DFT results

(V_O + F) near the interface of amorphous SiO2 with overlying orthorhombic HfO2(100), 0.3 Å from interface 1, on the orthorhombic HfO2 side
functional: DFT-r2SCAN
remark: one site in one model; not checked against measurements
binding energy (positive if bound) relative to interstitial F 6.0 Å into the amorphous SiO2 (Fermi level at the VBM of orthorhombic HfO2): 3.37 eV
binding energy (positive if bound) relative to interstitial F 6.0 Å into the amorphous SiO2 (Fermi level at mid-gap of orthorhombic HfO2): 3.37 eV
binding energy (positive if bound) relative to interstitial F 6.0 Å into the amorphous SiO2 (Fermi level at the CBM of orthorhombic HfO2): -1.76 eV